wurtzite-type ZnO with beryllium substituted on 25% of the cation sites, (0001) film, equibiaxial strain +3%, one SQS realization, cell contents Zn36Be12O48 by r2SCAN+rVV10 → density 5.276 g/cm³, effective polar phonon frequency (perpendicular to c) 412 cm-1, effective polar phonon frequency (along c) 394 cm-1
silicon-doped tetragonal-phase Hf0.5Zr0.5O2 (P42/nmc), doping level 6.25% of cation sites, epitaxially strained to the (001) plane of the polar phase at +1% biaxial strain, in its own lowest-energy orientation, single Hf15Zr15Si2O64 SQS by r2SCAN+rVV10 (remark: the tetragonal cell is distorted, and is tetragonal only on average) → density 7.841 g/cm³, effective polar phonon frequency 254 cm-1
polar orthorhombic (Pca21) ZrO2 with S on 6.25% of the anion sites, fully relaxed Zr32O60S4 supercell by r2SCAN+rVV10 → density 5.954 g/cm³, effective polar phonon frequency 281 cm-1
polar Pca2₁ phase of HfO2 with 18.8 cat.% La and compensating vacancies on 4.69% of O sites, unstressed, disorder represented by a single Hf26La6O61 quasirandom cell by r2SCAN+rVV10 (remark: the polar phase is strongly distorted) → density 9.521 g/cm³, effective polar phonon frequency 274 cm-1
cubic AlIr [Pm-3m], randomly distributed O interstitials, defect-to-lattice-site ratio 6.1:100 by DFT (PBEsol) (remark: a cell changed shape, which a film might not allow; not fully relaxed) → density 13.1 g/cm³, volume change from the perfect crystal with as many sites (uncertain by 0.5 points or more) 5.0 %
solid Cu(C14H28N3OS)2 (C14H28N3OS has SMILES CC(C)N(C(=O)N=C([S-])N(C(C)C)C(C)C)C(C)C), molecular solid, P-1, 1 f.u. per primitive cell by rev-vdW-DF2 → density 1.245 g/cm³, lowest optical phonon wavenumber at Γ 30 cm-1
P21/c HfO2 with 3.12% of the cations replaced by Be, charge-balanced by O vacancies at 1.56% site concentration, epitaxially strained to the (001) plane of the polar phase at +2% biaxial strain, in its own lowest-energy orientation, single Hf31BeO63 SQS by r2SCAN+rVV10 → density 9.877 g/cm³, effective polar phonon frequency 346 cm-1
ZrO2, tetragonal, S.G. P42/nmc, on a (101) polar-phase template at +3% epitaxial strain, each phase in its own minimum-energy orientation by r2SCAN+rVV10 (remark: the tetragonal cell is distorted, and is tetragonal only on average) → density 5.929 g/cm³, effective polar phonon frequency 269 cm-1
P21/c Hf0.5Zr0.5O2 with 6.25% of the cations replaced by Y, charge-balanced by O vacancies at 1.56% site concentration, epitaxially strained to the (001) plane of the polar phase at +2% biaxial strain, in its own lowest-energy orientation, single Hf15Zr15Y2O63 SQS by r2SCAN+rVV10 → density 7.705 g/cm³, effective polar phonon frequency 344 cm-1
Mg-doped, O-deficient tetragonal Hf0.5Zr0.5O2 (P42/nmc) with Mg on 3.12% of cation sites and compensating vacancies on 1.56% of O sites, epitaxially strained to the (001) plane of the polar phase at -2% biaxial strain, in its own lowest-energy orientation, single Zr16Hf15MgO63 SQS by r2SCAN+rVV10 → density 8.147 g/cm³, effective polar phonon frequency 195 cm-1
HfO2 (polar orthorhombic, No. 29) doped with Al on 3.12% of cation sites and F on 1.56% of anion sites, unstressed, disorder represented by a single Hf31AlO63F quasirandom cell by r2SCAN+rVV10 → density 10.348 g/cm³, effective polar phonon frequency 310 cm-1
solid Sr(C5Me5)2(thf)2, molecular crystal, sp. gr. C2/c, Z(primitive) = 4 by rev-vdW-DF2 → density 1.266 g/cm³, lattice constant along the unique axis 20.285 Å
solid Al(C8H13O3)3 (C8H13O3 has SMILES CC([O-])=CC(=O)OC(C)(C)C), molecular crystal, sp. gr. P21/c, Z(primitive) = 4 by rev-vdW-DF2 (remark: the volume may be wrong, to judge by measurements) → density 1.288 g/cm³, lattice constant along the unique axis 15.895 Å
solid Ru(C9H12)(C10H8) (C9H12 has SMILES C1=CC2CC=CC(C1)C2, C10H8 has SMILES c1ccc2ccccc2c1), molecular crystal, sp. gr. P-1, Z(primitive) = 2 by rev-vdW-DF2 → density 1.680 g/cm³, lowest optical phonon wavenumber at Γ 32 cm-1
trigonal NTa2 [P-3m1], C randomly substituted for N, 9% of N sites, equivalent to 3.0 per 100 total lattice sites by DFT (PBEsol) → density 15.7 g/cm³, volume change from the perfect crystal with as many sites (uncertain by 0.5 points or more) 0.2 %
wurtzite-type GaN with scandium substituted on 41.7% of the cation sites, (0001) film, equibiaxial strain -2%, one SQS realization, cell contents Ga28Sc20N48 by r2SCAN+rVV10 → density 4.974 g/cm³, effective polar phonon frequency (perpendicular to c) 554 cm-1, effective polar phonon frequency (along c) 495 cm-1
Ge-alloyed polar Pca2₁ Hf0.5Zr0.5O2 with Ge on 6.25% of cation sites, unstressed, disorder represented by a single Hf15Zr15Ge2O64 quasirandom cell by r2SCAN+rVV10 → density 8.093 g/cm³, effective polar phonon frequency 295 cm-1
Ga-doped, O-deficient tetragonal Hf0.5Zr0.5O2 (P42/nmc) with Ga on 6.25% of cation sites and compensating vacancies on 1.56% of O sites, epitaxially strained to the (111) plane of the polar phase at -3% biaxial strain, in its own lowest-energy orientation, single Hf15Zr15Ga2O63 SQS by r2SCAN+rVV10 (remark: the tetragonal cell is distorted, and is tetragonal only on average) → density 8.012 g/cm³, effective polar phonon frequency 268 cm-1
P21/c HfO2 with 3.12% of the cations replaced by Sr, charge-balanced by O vacancies at 1.56% site concentration, epitaxially strained to the (111) plane of the polar phase at +3% biaxial strain, in its own lowest-energy orientation, single Hf31SrO63 SQS by r2SCAN+rVV10 → density 10.160 g/cm³, effective polar phonon frequency 330 cm-1
tetragonal (P42/nmc) ZrO2 with Sc on 18.8% of the cation sites and compensating vacancies on 4.69% of the O sites, stress-free, one quasi-random Zr26Sc6O61 cell by r2SCAN+rVV10 → density 5.712 g/cm³, effective polar phonon frequency 271 cm-1
monoclinic Hf0.5Zr0.5O2, space group P21/c, with Ce substituted on 6.25% of the cation sublattice, epitaxially strained to the (111) plane of the polar phase at +3% biaxial strain, in its own lowest-energy orientation, single Hf15Zr15Ce2O64 SQS by r2SCAN+rVV10 → density 8.049 g/cm³, effective polar phonon frequency 326 cm-1
wurtzite AlN alloyed with Zn and Hf at 8.33% and 8.33% of the cation sites, respectively, (0001) film, equibiaxial strain 0%, one SQS realization, cell contents Al40Zn4Hf4N48 by r2SCAN+rVV10 → density 4.353 g/cm³, effective polar phonon frequency (perpendicular to c) 636 cm-1, effective polar phonon frequency (along c) 534 cm-1
Be-doped, O-deficient tetragonal HfO2 (P42/nmc) with Be on 9.38% of cation sites and compensating vacancies on 4.69% of O sites, unstressed, disorder represented by a single Hf29Be3O61 quasirandom cell by r2SCAN+rVV10 (remark: the tetragonal cell is distorted, and is tetragonal only on average) → density 9.741 g/cm³, effective polar phonon frequency 251 cm-1
wurtzite AlN with Ca on 12.5% of the cation sites and Si on 12.5% of the cation sites, stress-free, one quasi-random Al36Ca6Si6N48 cell by r2SCAN+rVV10 → density 3.244 g/cm³, effective polar phonon frequency (perpendicular to c) 610 cm-1, effective polar phonon frequency (along c) 574 cm-1
solid Sn2(OiPr)2Cl2, molecular crystal, sp. gr. P21/c, Z(primitive) = 2 by rev-vdW-DF2 → density 2.390 g/cm³, lattice constant along the unique axis 10.184 Å, lowest optical phonon wavenumber at Γ 14 cm-1
aluminum- and scandium-doped Pca2_1 ZrO2 with the two dopants on 6.25% and 6.25% of the cation sites respectively and 3.12% of the O sites vacant for charge compensation, unstressed, disorder represented by a single Zr28Al2Sc2O62 quasirandom cell by r2SCAN+rVV10 (remark: a more distorted form of the stress-free polar phase is lower) → density 5.692 g/cm³, effective polar phonon frequency 261 cm-1
Be-doped, O-deficient tetragonal ZrO2 (P42/nmc) with Be on 3.12% of cation sites and compensating vacancies on 1.56% of O sites, epitaxially strained to the (111) plane of the polar phase at +2% biaxial strain, in its own lowest-energy orientation, single Zr31BeO63 SQS by r2SCAN+rVV10 (remark: the tetragonal cell is distorted, and is tetragonal only on average) → density 5.849 g/cm³, effective polar phonon frequency 256 cm-1
P21/c Hf0.5Zr0.5O2 with 6.25% of the cations replaced by Er, charge-balanced by O vacancies at 1.56% site concentration, epitaxially strained to the (001) plane of the polar phase at +2% biaxial strain, in its own lowest-energy orientation, single Hf15Zr15Er2O63 SQS by r2SCAN+rVV10 → density 7.944 g/cm³, effective polar phonon frequency 345 cm-1
wurtzite GaN alloyed with Zn and W at 6.25% and 2.08% of the cation sites, respectively, unstressed, disorder represented by a single Ga44Zn3WN48 quasirandom cell by r2SCAN+rVV10 → density 6.244 g/cm³, effective polar phonon frequency (perpendicular to c) 538 cm-1, effective polar phonon frequency (along c) 503 cm-1
wurtzite-type GaN with boron substituted on 16.7% of the cation sites, (0001) film, equibiaxial strain -2%, one SQS realization, cell contents Ga40B8N48 by r2SCAN+rVV10 → density 6.149 g/cm³, effective polar phonon frequency (perpendicular to c) 622 cm-1, effective polar phonon frequency (along c) 552 cm-1
monoclinic (P21/c) ZrO2 with La on 6.25% of the cation sites and Ta on 6.25% of the cation sites, clamped to the polar phase's (001) plane at -2% biaxial strain, in its own lowest orientation, one quasi-random Zr28La2Ta2O64 cell by r2SCAN+rVV10 → density 6.347 g/cm³, effective polar phonon frequency 351 cm-1
polar orthorhombic (Pca21) Hf0.5Zr0.5O2 with S on 3.12% of the anion sites, unstressed, disorder represented by a single Hf16Zr16O62S2 quasirandom cell by r2SCAN+rVV10 → density 8.195 g/cm³, effective polar phonon frequency 300 cm-1